Relaxed structures from a DFT study of an N vacancy near the interface of HfO2 on GaN(0001)

They can include metastable forms and reference structures, such as a clean host or a free molecule. Learned potentials proposed many of the starting structures, and made any amorphous part.

A periodic cell (Ga75H4Hf36N74O73, charge +2, net moment 1 μB), relaxed in r2SCAN:
262
Lattice="11.4785 0 0 -0.4415 11.47 0 0.3635 -0.1144 23.3649" pbc="T T T"
N 8.891 2.567 0.019
N 5.766 3.386 0.042
N 6.711 0.405 0.085
N 0.56 1.589 0.111
N 2.543 3.987 0.109
N 10.933 4.714 0.105
N 4.86 6.385 0.125
N 10.255 7.857 0.089
N 0.984 10.246 0.124
N 1.829 7.026 0.198
N 7.003 8.623 0.22
N 4.151 9.334 0.208
N 3.639 0.978 0.313
N 7.988 5.63 0.264
N 9.316 10.914 0.319
Ga 4.356 4.563 0.718
Ga 0.54 8.43 0.73
Ga 8.82 9.061 0.722
Ga 8.467 0.824 0.802
Ga 5.372 1.623 0.838
Ga 10.677 2.894 0.751
Ga 7.536 3.778 0.763
Ga 1.217 5.253 0.805
Ga 9.808 6.099 0.818
Ga 2.782 10.59 0.76
Ga 2.22 2.2 0.876
Ga 3.543 7.606 0.935
Ga 5.832 10.074 0.854
Ga 6.621 6.844 0.96
Ga -0.353 11.386 0.963
N 10.635 2.974 2.745
N 7.541 3.793 2.74
N 4.413 4.555 2.711
N 0.48 8.377 2.723
N 8.854 9.116 2.725
N 8.435 0.737 2.759
N 5.343 1.523 2.778
N 2.234 2.232 2.809
N 1.313 5.293 2.766
N 9.738 6.082 2.773
N 3.547 7.604 2.849
N 5.795 9.954 2.803
N 2.704 10.652 2.753
N 6.631 6.837 2.858
N 11.073 11.402 2.864
Ga 6.673 0.257 3.428
Ga 3.578 0.961 3.405
Ga 0.464 1.731 3.447
Ga 8.864 2.513 3.401
Ga 5.763 3.311 3.387
Ga 2.663 4.031 3.385
Ga 11.033 4.768 3.391
Ga 7.981 5.561 3.43
Ga 4.857 6.307 3.437
Ga 1.756 7.082 3.402
Ga 10.188 7.874 3.382
Ga 7.103 8.647 3.421
Ga 4.026 9.407 3.415
Ga 0.95 10.129 3.419
Ga 9.282 10.89 3.412
N 5.754 3.281 5.347
N 2.665 4.022 5.348
N 6.651 0.213 5.375
N 3.559 0.957 5.365
N 0.452 1.728 5.396
N 8.84 2.495 5.368
N 11.023 4.778 5.361
N 7.954 5.56 5.386
N 4.864 6.317 5.383
N 1.761 7.072 5.377
N 10.165 7.857 5.355
N 7.087 8.62 5.386
N 4 9.376 5.372
N 0.909 10.129 5.38
N 9.283 10.894 5.372
Ga 8.415 0.703 6.012
Ga 5.328 1.489 5.981
Ga 2.229 2.234 5.982
Ga 10.599 2.997 6.013
Ga 7.516 3.77 6.004
Ga 4.425 4.537 5.993
Ga 1.318 5.27 5.954
Ga 9.719 6.081 5.995
Ga 6.625 6.841 6.02
Ga 3.539 7.596 5.982
Ga 0.438 8.354 6.003
Ga 8.849 9.121 6.036
Ga 5.759 9.895 6.008
Ga 2.673 10.641 6.003
Ga 11.05 11.401 6.003
N 5.332 1.474 7.931
N 2.225 2.223 7.942
N 4.415 4.537 7.947
N 1.29 5.218 7.938
N 8.411 0.676 7.973
N 10.586 2.983 7.988
N 7.504 3.761 7.97
N 9.692 6.083 7.966
N 6.595 6.841 7.995
N 3.517 7.58 7.96
N 0.42 8.336 7.987
N 8.849 9.115 8.007
N 5.733 9.88 7.963
N 2.655 10.62 7.959
N 11.047 11.398 7.966
Ga 3.569 0.943 8.528
Ga 1.747 7.032 8.482
Ga 6.635 0.183 8.591
Ga 0.465 1.704 8.582
Ga 8.81 2.457 8.586
Ga 5.722 3.257 8.585
Ga 2.684 3.988 8.561
Ga 10.96 4.784 8.567
Ga 7.927 5.559 8.585
Ga 4.823 6.308 8.623
Ga 7.067 8.639 8.626
Ga 3.98 9.358 8.61
Ga 0.887 10.126 8.596
Ga 10.142 7.836 8.682
Ga 9.3 10.894 8.66
N 3.587 0.96 10.445
N 6.644 0.183 10.542
N 5.685 3.273 10.535
N 7.891 5.556 10.54
N 0.489 1.734 10.552
N 8.813 2.458 10.561
N 2.659 4.064 10.571
N 10.961 4.846 10.604
N 4.766 6.312 10.605
N 7.055 8.667 10.575
N 3.954 9.356 10.585
N 0.885 10.127 10.552
N 9.327 10.908 10.64
Ga 1.301 5.377 10.72
N 10.133 7.822 10.681
Ga 2.298 2.219 11.089
Ga 10.602 2.999 11.059
Ga 7.457 3.746 11.065
Ga 6.588 6.881 11.09
Ga 2.656 10.692 11.123
Ga 8.384 0.651 11.206
Ga 5.331 1.47 11.153
Ga 11.526 -0.029 11.299
Ga 3.594 7.637 11.332
Ga 0.305 8.497 11.339
Ga 5.73 9.931 11.292
Ga 4.42 4.516 11.353
Ga 9.571 6.075 11.366
Ga 8.79 9.146 11.368
O 1.655 6.979 11.653
O 2.523 2.045 12.914
O 10.565 2.833 12.916
O 7.471 3.65 12.931
O 6.444 6.943 12.923
H 8.809 9.199 12.92
O 2.627 10.873 12.932
O 5.406 1.327 12.958
O 0.378 0.117 13.15
O 8.326 0.626 13.14
O 4.586 4.458 13.207
O 9.018 6.104 13.178
O 3.518 7.826 13.19
O 0.525 8.766 13.163
O 5.717 9.955 13.155
Hf 0.757 2.066 13.94
Hf 8.822 2.481 13.932
Hf 1.629 7.19 13.899
Hf 3.947 0.896 14.114
Hf 6.877 5.295 14.081
Hf 5.273 8.13 14.232
Hf 1.224 10.32 14.385
O 0.091 6.009 14.498
O 1.584 3.733 14.648
Hf 7.001 11.06 14.714
O 5.226 6.246 14.881
O 6.982 8.982 14.976
O 8.869 4.182 15.053
Hf 9.633 6.212 15.085
Hf 4.048 4.53 15.177
O 1.802 1.013 15.296
O 10.453 1.881 15.35
O 2.62 6.052 15.306
O 3.03 10.661 15.318
O 5.688 0.36 15.543
O 1.543 8.373 15.475
O 7.841 1.726 15.61
O 4.121 2.405 15.613
O 6.066 4.097 15.694
O 7.679 6.409 15.736
O -0.107 10.198 15.857
O 8.634 10.687 15.943
O 4.325 8.478 16.119
Hf 0.877 4.842 16.152
O 9.828 7.914 16.305
Hf 10.75 0.212 16.669
Hf 6.093 2.168 16.744
Hf 7.878 8.718 16.719
O 10.235 5.161 16.785
Hf 9.432 3.149 16.909
Hf 4.287 10.43 16.875
O 2.655 4.161 16.985
Hf 2.986 7.214 17.003
Hf 2.539 2.014 17.109
O 6.346 10.124 17.127
O 4.573 5.662 17.152
Hf 0.098 8.65 17.232
O 0.187 3.331 17.274
O 0.867 6.55 17.34
Hf 6.671 5.483 17.426
O 7.568 3.528 17.583
O 0.939 0.99 17.766
O 3.59 0.442 17.855
O 2.102 8.925 17.917
O 9.842 1.482 18.04
O 6.75 7.497 17.986
O 4.459 2.746 18.207
O 10.623 10.219 18.192
O 6.2 0.858 18.325
O 8.552 5.99 18.625
Hf 10.508 5.793 18.749
O 8.254 9.465 18.696
Hf 3.758 4.626 18.79
O 4.516 9.839 18.87
O 3.104 6.65 18.985
Hf 11.577 2.282 19.139
O 10.855 7.742 19.106
O 5.816 4.893 19.231
Hf 6.478 10.52 19.17
O 2.052 3.137 19.266
O 10.199 3.854 19.379
Hf 4.442 1.044 19.704
Hf 7.859 7.559 19.8
Hf 2.941 8.92 19.761
Hf 9.726 10.456 19.956
O 11.467 0.579 20.317
O 8.453 0.149 20.417
O 6.494 8.937 20.526
O 2.521 10.696 20.504
O 5.647 2.454 20.708
O 5.849 0.021 20.776
O 3.878 4.655 20.948
O 10.036 5.964 20.931
O 1.505 7.946 20.94
O 9.144 8.661 20.941
O 1.301 5.248 20.955
O 2.911 1.575 21.142
O 4.101 7.844 21.054
O 11.605 2.891 21.206
O 7.99 3.478 21.18
Hf 6.138 4.376 21.151
O 6.888 6.417 21.208
O 11.23 9.857 21.244
Hf 10.968 7.816 21.302
Hf 7.217 1.33 21.518
Hf 2.077 3.408 21.45
Hf 9.996 4.011 21.54
Hf 2.718 6.441 21.549
Hf 1.481 -0.052 21.614
Hf 5.782 8.025 22.128
H 8.226 5.75 22.64
H 3.985 0.96 22.661
H 9.764 10.823 22.671

A periodic cell (Ga75H4Hf36N74O73, charge +3), relaxed in r2SCAN:
262
Lattice="11.4785 0 0 -0.4415 11.47 0 0.3635 -0.1144 23.3649" pbc="T T T"
N 8.915 2.616 0.04
N 6.716 0.433 0.075
N 0.575 1.642 0.125
N 5.761 3.436 0.054
N 2.545 4.022 0.13
N 10.945 4.737 0.123
N 10.258 7.875 0.094
N 0.986 10.274 0.124
N 4.852 6.422 0.158
N 1.831 7.048 0.221
N 7.007 8.649 0.217
N 4.15 9.362 0.214
N 3.645 1.014 0.325
N 7.993 5.659 0.274
N 9.325 10.95 0.308
Ga 4.354 4.603 0.742
Ga 0.542 8.454 0.734
Ga 8.828 9.091 0.714
Ga 8.476 0.864 0.79
Ga 5.381 1.663 0.829
Ga 10.693 2.935 0.789
Ga 7.537 3.811 0.773
Ga 1.219 5.281 0.834
Ga 9.815 6.117 0.829
Ga 5.836 10.1 0.85
Ga 2.788 10.626 0.763
Ga 2.232 2.236 0.903
Ga 6.628 6.872 0.969
Ga 3.538 7.643 0.958
Ga -0.345 11.433 0.96
N 7.548 3.828 2.748
N 4.415 4.592 2.738
N 0.489 8.412 2.736
N 8.864 9.153 2.72
N 8.445 0.777 2.75
N 5.354 1.56 2.774
N 2.245 2.277 2.836
N 10.648 3.018 2.778
N 1.322 5.332 2.797
N 9.751 6.113 2.79
N 5.804 9.991 2.801
N 2.711 10.692 2.758
N 6.64 6.872 2.868
N 3.55 7.642 2.874
N -0.396 11.444 2.863
Ga 6.684 0.295 3.42
Ga 3.592 1.002 3.407
Ga 8.872 2.55 3.406
Ga 5.771 3.346 3.392
Ga 2.668 4.075 3.416
Ga 11.048 4.81 3.424
Ga 7.991 5.595 3.435
Ga 4.867 6.346 3.448
Ga 1.762 7.12 3.426
Ga 10.194 7.911 3.384
Ga 7.113 8.685 3.415
Ga 4.036 9.447 3.418
Ga 0.956 10.169 3.418
Ga 9.29 10.929 3.402
Ga 0.476 1.768 3.46
N 6.665 0.255 5.369
N 3.571 1.004 5.37
N 0.465 1.772 5.41
N 8.856 2.536 5.377
N 5.767 3.318 5.353
N 2.666 4.074 5.394
N 11.052 4.825 5.409
N 7.97 5.595 5.392
N 4.878 6.357 5.399
N 1.772 7.116 5.423
N 10.175 7.897 5.363
N 7.099 8.659 5.38
N 4.014 9.419 5.377
N 0.917 10.174 5.384
N 9.293 10.936 5.365
Ga 11.495 -0.023 5.997
Ga 8.426 0.743 6.009
Ga 5.343 1.526 5.983
Ga 2.24 2.273 5.994
Ga 10.61 3.036 6.026
Ga 7.529 3.807 6.008
Ga 4.444 4.572 5.999
Ga 1.335 5.322 6.015
Ga 9.728 6.122 6.002
Ga 6.646 6.881 6.016
Ga 3.564 7.642 5.987
Ga 0.439 8.408 6.006
Ga 8.856 9.165 6.028
Ga 5.779 9.938 5.998
Ga 2.687 10.687 5.994
N 5.347 1.508 7.934
N 2.671 10.669 7.947
N 11.49 -0.014 7.96
N 8.424 0.715 7.97
N 2.236 2.274 7.961
N 10.605 3.035 8.008
N 7.521 3.795 7.975
N 4.439 4.566 7.953
N 9.703 6.12 7.975
N 6.623 6.878 7.989
N 3.549 7.627 7.983
N 0.421 8.396 8.008
N 8.857 9.159 8
N 5.759 9.921 7.953
N 1.323 5.324 8.11
Ga 1.777 7.158 8.438
Ga 3.587 0.986 8.532
Ga 6.653 0.221 8.593
Ga 0.475 1.751 8.596
Ga 8.823 2.489 8.592
Ga 5.746 3.283 8.594
Ga 2.725 4.021 8.582
Ga 10.955 4.828 8.589
Ga 7.939 5.588 8.592
Ga 4.864 6.331 8.607
Ga 7.082 8.675 8.625
Ga 4.011 9.423 8.592
Ga 0.898 10.204 8.572
Ga 10.129 7.875 8.675
Ga 9.308 10.934 8.658
N 3.605 0.981 10.448
N 6.655 0.201 10.544
N 5.707 3.285 10.542
N 7.911 5.57 10.548
N 0.897 10.195 10.514
N 0.5 1.771 10.567
N 8.818 2.466 10.563
N 2.706 4.064 10.619
N 4.81 6.31 10.571
N 7.071 8.687 10.577
N 3.981 9.396 10.557
N 9.334 10.93 10.637
N 10.95 4.861 10.658
Ga 1.286 5.245 10.739
O 1.736 7.104 10.651
N 10.132 7.84 10.667
Ga 2.316 2.211 11.119
Ga 10.586 2.996 11.092
Ga 7.477 3.759 11.078
Ga 6.609 6.899 11.085
Ga 2.672 10.709 11.108
Ga 8.387 0.659 11.22
Ga 5.347 1.486 11.165
Ga 3.617 7.65 11.194
Ga 0.34 8.524 11.183
Ga 11.53 -0.006 11.283
Ga 5.739 9.948 11.285
Ga 4.475 4.538 11.377
Ga 9.563 6.111 11.399
Ga 8.805 9.169 11.371
O 2.508 2.008 12.938
O 10.536 2.79 12.937
O 7.478 3.631 12.94
O 6.414 6.918 12.914
H 8.825 9.202 12.924
O 2.624 10.84 12.919
O 5.388 1.31 12.966
O 3.413 7.611 13.043
O 0.655 8.644 13.001
O 0.37 0.073 13.14
O 5.647 9.913 13.142
O 8.296 0.585 13.153
O 4.658 4.434 13.226
O 9.006 6.092 13.201
Hf 0.731 2.036 13.958
Hf 8.791 2.434 13.963
Hf 1.605 7.143 13.98
Hf 3.935 0.861 14.121
Hf 6.836 5.271 14.076
Hf 5.202 8.095 14.183
Hf 1.196 10.278 14.333
O 0.07 5.957 14.497
O 1.561 3.71 14.631
Hf 6.976 11.009 14.745
O 5.202 6.23 14.888
O 6.911 8.912 14.959
O 8.853 4.128 15.091
Hf 9.609 6.137 15.114
Hf 4.049 4.488 15.202
O 1.748 0.974 15.316
O 2.621 6.001 15.334
O 2.965 10.616 15.304
O 10.421 1.824 15.355
O 5.637 0.309 15.541
O 1.511 8.335 15.456
O 7.801 1.653 15.621
O 4.093 2.367 15.618
O 6.055 4.062 15.708
O 7.659 6.37 15.747
O -0.123 10.127 15.825
O 8.623 10.614 15.93
O 4.264 8.431 16.068
Hf 0.873 4.781 16.173
O 9.811 7.845 16.322
Hf 10.756 0.154 16.659
Hf 7.839 8.643 16.697
Hf 6.066 2.115 16.758
O 10.257 5.088 16.812
Hf 4.237 10.368 16.858
Hf 9.423 3.09 16.953
O 2.65 4.115 16.996
Hf 2.99 7.145 17.041
Hf 2.498 1.969 17.122
O 6.316 10.084 17.086
O 0.227 3.223 17.248
O 4.561 5.607 17.164
Hf 0.078 8.595 17.243
O 0.882 6.509 17.328
Hf 6.656 5.425 17.438
O 7.551 3.467 17.595
O 3.58 0.397 17.845
O 0.934 0.902 17.805
O 2.097 8.873 17.904
O 9.837 1.408 18.04
O 6.711 7.447 17.984
O 4.44 2.696 18.219
O 10.608 10.161 18.182
O 6.193 0.818 18.333
O 8.528 5.951 18.63
O 8.228 9.408 18.671
Hf 3.748 4.566 18.821
Hf 10.473 5.749 18.773
O 4.502 9.762 18.841
O 3.11 6.604 19.009
O 10.875 7.692 19.107
Hf 6.456 10.467 19.137
Hf 11.567 2.224 19.151
O 5.806 4.839 19.239
O 2.035 3.096 19.287
O 10.173 3.786 19.334
Hf 4.411 0.999 19.707
Hf 7.812 7.521 19.801
Hf 2.924 8.871 19.764
Hf 9.708 10.399 19.945
O 11.427 0.539 20.343
O 8.433 0.082 20.394
O 6.476 8.908 20.522
O 2.507 10.664 20.474
O 5.615 2.401 20.731
O 5.822 -0.04 20.756
O 10.046 5.903 20.931
O 9.136 8.6 20.917
O 3.886 4.608 20.969
O 1.324 5.21 20.978
O 1.505 7.896 20.954
O 4.091 7.824 21.071
O 2.887 1.536 21.151
O 11.576 2.869 21.204
O 7.976 3.406 21.171
Hf 6.129 4.325 21.169
O 6.86 6.383 21.224
O 11.23 9.806 21.224
Hf 10.968 7.772 21.305
Hf 7.195 1.264 21.477
Hf 2.05 3.372 21.492
Hf 1.477 -0.095 21.601
Hf 9.968 3.954 21.563
Hf 2.735 6.403 21.586
Hf 5.769 8.025 22.146
H 8.232 5.776 22.648
H 3.969 1.001 22.673
H 9.774 10.867 22.66

A periodic cell (Ga75H4Hf36N74O73, charge +1), relaxed in r2SCAN:
262
Lattice="11.4785 0 0 -0.4415 11.47 0 0.3635 -0.1144 23.3649" pbc="T T T"
N 8.883 2.55 0.012
N 5.77 3.366 0.037
N 6.71 0.394 0.089
N 0.557 1.572 0.103
N 2.543 3.973 0.102
N 10.93 4.705 0.097
N 4.868 6.369 0.109
N 10.254 7.851 0.087
N 0.985 10.237 0.121
N 1.83 7.017 0.179
N 7.002 8.613 0.219
N 4.154 9.324 0.203
N 3.639 0.964 0.308
N 7.987 5.619 0.259
N 9.313 10.902 0.322
Ga 10.672 2.88 0.741
Ga 4.358 4.549 0.711
Ga 0.542 8.42 0.727
Ga 8.819 9.052 0.729
Ga 8.465 0.81 0.808
Ga 5.371 1.607 0.843
Ga 7.536 3.766 0.763
Ga 1.219 5.245 0.794
Ga 9.807 6.092 0.815
Ga 2.782 10.576 0.761
Ga 2.219 2.187 0.868
Ga 3.545 7.592 0.921
Ga 5.831 10.062 0.857
Ga 6.621 6.833 0.959
Ga -0.354 11.37 0.966
N 10.634 2.958 2.73
N 7.542 3.782 2.737
N 4.417 4.543 2.698
N 1.313 5.28 2.748
N 0.481 8.366 2.712
N 8.853 9.104 2.726
N 2.705 10.638 2.749
N 8.434 0.724 2.762
N 5.342 1.51 2.779
N 2.233 2.216 2.797
N 9.735 6.073 2.763
N 3.549 7.591 2.832
N 5.795 9.942 2.804
N 6.63 6.826 2.855
N 11.072 11.388 2.863
Ga 6.672 0.243 3.434
Ga 3.575 0.947 3.407
Ga 0.464 1.719 3.444
Ga 8.865 2.502 3.402
Ga 5.762 3.3 3.388
Ga 2.665 4.017 3.372
Ga 11.031 4.756 3.378
Ga 7.981 5.551 3.431
Ga 4.854 6.296 3.436
Ga 1.758 7.07 3.395
Ga 10.191 7.862 3.385
Ga 7.103 8.635 3.427
Ga 4.024 9.39 3.418
Ga 0.951 10.114 3.423
Ga 9.282 10.878 3.418
N 5.755 3.27 5.345
N 2.672 4.004 5.32
N 11.013 4.764 5.332
N 1.761 7.058 5.348
N 10.169 7.846 5.35
N 6.651 0.199 5.378
N 3.559 0.943 5.362
N 0.452 1.715 5.39
N 8.84 2.483 5.366
N 7.952 5.551 5.384
N 4.86 6.307 5.376
N 7.087 8.608 5.388
N 3.998 9.36 5.369
N 0.911 10.113 5.377
N 9.285 10.882 5.374
Ga 1.317 5.254 5.935
Ga 8.416 0.692 6.017
Ga 5.326 1.478 5.983
Ga 2.23 2.227 5.98
Ga 10.602 2.99 6.011
Ga 7.516 3.761 6.006
Ga 4.42 4.528 5.992
Ga 9.723 6.069 5.992
Ga 6.618 6.828 6.024
Ga 3.523 7.577 5.998
Ga 0.45 8.329 6.02
Ga 8.854 9.105 6.04
Ga 5.754 9.88 6.013
Ga 2.673 10.625 6.009
Ga 11.056 11.386 6.006
N 5.332 1.467 7.931
N 2.229 2.209 7.936
N 4.413 4.531 7.942
N 1.286 5.185 7.851
N 8.411 0.668 7.975
N 10.586 2.97 7.98
N 7.504 3.754 7.97
N 9.695 6.074 7.958
N 6.591 6.831 7.996
N 3.503 7.566 7.95
N 0.434 8.315 7.976
N 8.851 9.104 8.009
N 5.73 9.869 7.967
N 2.656 10.61 7.963
N 11.053 11.384 7.968
Ga 3.567 0.934 8.53
Ga 2.663 3.994 8.55
Ga 6.633 0.174 8.59
Ga 0.468 1.696 8.579
Ga 8.817 2.454 8.587
Ga 5.716 3.255 8.584
Ga 10.988 4.78 8.552
Ga 7.933 5.556 8.583
Ga 4.805 6.308 8.626
Ga 1.74 6.984 8.623
Ga 7.069 8.628 8.626
Ga 3.97 9.33 8.611
Ga 0.888 10.095 8.599
Ga 10.165 7.827 8.68
Ga 9.305 10.883 8.658
N 3.586 0.963 10.449
N 6.647 0.181 10.541
N 0.492 1.731 10.55
N 5.687 3.273 10.535
N 7.893 5.559 10.54
N 8.827 2.465 10.563
N 2.644 4.08 10.559
N 10.99 4.858 10.584
Ga 1.347 5.548 10.588
N 4.763 6.319 10.618
N 7.056 8.664 10.576
N 3.95 9.349 10.593
N 0.885 10.115 10.564
N 9.331 10.906 10.638
N 10.14 7.828 10.687
Ga 10.629 3.031 11.046
Ga 5.332 1.471 11.148
Ga 2.299 2.25 11.073
Ga 7.46 3.749 11.055
Ga 6.585 6.879 11.092
Ga 2.654 10.693 11.12
Ga 8.392 0.656 11.19
Ga 11.533 -0.03 11.295
Ga 4.396 4.515 11.338
Ga 9.597 6.063 11.342
Ga 3.552 7.628 11.343
Ga 5.727 9.925 11.284
Ga 0.321 8.477 11.369
Ga 8.797 9.14 11.365
O 1.634 6.996 11.817
O 2.536 2.06 12.908
O 10.581 2.853 12.913
O 7.47 3.656 12.926
O 6.451 6.951 12.933
H 8.796 9.214 12.918
O 2.626 10.884 12.935
O 5.42 1.324 12.957
O 8.339 0.639 13.129
O 0.383 0.137 13.153
O 4.594 4.462 13.207
O 9.034 6.111 13.166
O 3.525 7.866 13.218
O 0.499 8.795 13.209
O 5.735 9.964 13.153
Hf 0.773 2.084 13.924
Hf 8.834 2.497 13.91
Hf 1.625 7.21 13.933
Hf 3.95 0.903 14.104
Hf 6.864 5.294 14.075
Hf 5.274 8.132 14.235
Hf 1.223 10.341 14.393
O 0.091 6.021 14.532
O 1.606 3.74 14.67
Hf 7 11.07 14.679
O 5.214 6.25 14.884
O 8.866 4.195 15.041
O 6.976 8.999 14.985
Hf 9.622 6.229 15.071
Hf 4.037 4.537 15.171
O 1.814 1.026 15.286
O 10.459 1.899 15.347
O 2.617 6.065 15.335
O 3.042 10.675 15.322
O 5.706 0.362 15.544
O 1.537 8.399 15.526
O 7.846 1.751 15.596
O 4.132 2.407 15.613
O 6.058 4.106 15.698
O 7.669 6.415 15.732
O -0.117 10.223 15.86
O 8.621 10.707 15.939
O 4.325 8.485 16.142
Hf 0.871 4.856 16.161
O 9.821 7.933 16.303
Hf 10.732 0.23 16.664
Hf 6.103 2.176 16.735
Hf 7.875 8.738 16.724
O 10.215 5.181 16.782
Hf 9.427 3.165 16.889
Hf 4.299 10.442 16.878
O 2.652 4.159 16.994
Hf 2.98 7.231 17.023
Hf 2.548 2.015 17.1
O 4.57 5.675 17.163
Hf 0.09 8.669 17.23
O 6.345 10.122 17.155
O 0.159 3.364 17.29
Hf 6.672 5.495 17.427
O 0.854 6.55 17.371
O 7.567 3.538 17.579
O 0.931 1.018 17.747
O 3.585 0.445 17.861
O 9.834 1.502 18.038
O 6.761 7.505 17.991
O 2.086 8.93 17.951
O 4.459 2.747 18.21
O 10.621 10.241 18.192
O 6.199 0.864 18.322
O 8.548 5.987 18.628
Hf 10.512 5.8 18.743
O 8.26 9.478 18.705
Hf 3.759 4.628 18.787
O 4.511 9.863 18.884
O 3.1 6.649 19.005
Hf 11.572 2.298 19.136
O 10.816 7.758 19.107
O 5.816 4.896 19.234
Hf 6.481 10.529 19.185
O 2.045 3.146 19.269
O 10.203 3.873 19.402
Hf 4.449 1.053 19.703
Hf 7.882 7.565 19.799
Hf 2.94 8.946 19.778
Hf 9.727 10.472 19.959
O 11.475 0.589 20.308
O 8.457 0.166 20.425
O 6.498 8.937 20.524
O 2.526 10.714 20.526
O 5.654 2.465 20.705
O 5.856 0.036 20.785
O 3.869 4.662 20.945
O 1.281 5.253 20.948
O 10.021 5.986 20.935
O 1.492 7.957 20.931
O 9.138 8.685 20.959
O 2.915 1.589 21.141
O 4.097 7.856 21.06
O 11.604 2.888 21.211
O 7.992 3.496 21.186
Hf 6.138 4.388 21.152
O 6.897 6.422 21.199
O 11.229 9.873 21.248
Hf 10.959 7.83 21.305
Hf 2.074 3.413 21.445
Hf 7.222 1.349 21.533
Hf 10.001 4.028 21.54
Hf 2.707 6.446 21.521
Hf 1.475 -0.034 21.623
Hf 5.788 8.02 22.124
H 8.223 5.74 22.635
H 3.994 0.944 22.656
H 9.76 10.807 22.674
